Simulation summary

Crystal; Symmetry; Theory; La 5d orbital occupancy per atom; DOS-weighted average of E − E_F over occupied La 5d states [eV]; La 4f orbital occupancy per atom; DOS-weighted average of E − E_F over occupied La 4f states [eV]; Cu 3d orbital occupancy per atom; DOS-weighted average of E − E_F over occupied Cu 3d states [eV]
La6Cu8P8O3; C222; DFT (r2SCAN); 1.8; -3.78; 0.2; -2.77; 9.7; -3.59